Calculated properties

- Rh7Nb3 (100) surface in C2/m, film thickness 6.9 Å: r2SCAN+D3(BJ)-ATM density of states within about 0.2 eV of the Fermi energy 0.717 states/eV per atom
- SrCoZnP in P4/nmm, (101) surface, 3.5 Å film: r²SCAN (remark: doubtful) density of states within about 0.2 eV of the Fermi energy 0.593 states/eV per atom
- Pt2RhMg3 (10-10) surface in P-3m1, film thickness 7.6 Å: r2SCAN+SOC density of states within about 0.2 eV of the Fermi energy 0.444 states/eV per atom
- Zr8N3O2 (110) surface in C2/m, film thickness 11.0 Å: vdW-DF3-opt2 density of states within about 0.2 eV of the Fermi energy 0.709 states/eV per atom
- Ni3Mo in P63/mmc: HSE06 density of states within about 0.2 eV of the Fermi energy 0.677 states/eV per atom
- AlZn2Ba in R3m: PBEsol density of states within about 0.2 eV of the Fermi energy 0.747 states/eV per atom, average vF 3.838 10⁵ m/s
- AlCu3Ti2 (100) surface in Cmmm, film thickness 8.3 Å: LDA density of states within about 0.2 eV of the Fermi energy 1.065 states/eV per atom, electron spin polarization in an energy window around EF 5.54 %, maximum local spin moment 0.440 μB
- LaPtBi in P63mc: r2SCAN+SOC density of states within about 0.2 eV of the Fermi energy 0.218 states/eV per atom
- CuPt5 in C2/m: HSEsol density of states within about 0.2 eV of the Fermi energy 0.742 states/eV per atom
- ZnMgSr2 in P4/mmm: LDA density of states within about 0.2 eV of the Fermi energy 0.768 states/eV per atom, average vF 4.198 10⁵ m/s
- NiRuSc2 (110) surface in P4/mmm, film thickness 13.5 Å: LDA density of states within about 0.2 eV of the Fermi energy 0.604 states/eV per atom
- TiTl2LiCl6 in R-3: PBEsol density of states within about 0.2 eV of the Fermi energy 0.664 states/eV per atom, electron spin polarization in an energy window around EF 100 %, maximum local spin moment 0.830 μB
- RhMg2Ca8 (001) surface in C2/m, film thickness 20.1 Å: HSE06 density of states within about 0.2 eV of the Fermi energy 0.732 states/eV per atom
- YHg3 in P63/mmc, (0001) surface, 9.7 Å film: TM (remark: doubtful) density of states within about 0.2 eV of the Fermi energy 0.774 states/eV per atom
- Ni3Ge (100) surface in I4/mmm, film thickness 7.2 Å: rev-vdW-DF2 density of states within about 0.2 eV of the Fermi energy 1.117 states/eV per atom
- Ti2Zr2Hf3N7 (001) surface in C2/m, film thickness 13.9 Å: OFR2 density of states within about 0.2 eV of the Fermi energy 0.431 states/eV per atom